## ordered TiGe0.5Si1.5 (Pmmn), isolated Pt solute atom
r2SCAN results
Pt solution enthalpy: -1.17 eV
heat of solution of platinum at its solubility limit: 0.45 eV
volume change per Pt solute atom: 1.3 Å3

## CoFe2Ga (F-43m), isolated Pt solute atom
r2SCAN results
Pt solution enthalpy: -1.28 eV
heat of solution of platinum at its solubility limit: 0.32 eV
volume change per Pt solute atom: 5.6 Å3

## C4Zr5 (R-3m), isolated Pt solute atom
r2SCAN results
Pt solution enthalpy: 0.17 eV
heat of solution of platinum at its solubility limit: 2.36 eV
volume change per Pt solute atom: 12.8 Å3

## C49 hafnium disilicide, isolated Pt solute atom
r2SCAN results
Pt solution enthalpy: -1.20 eV
heat of solution of platinum at its solubility limit: 0.58 eV
volume change per Pt solute atom: 1.8 Å3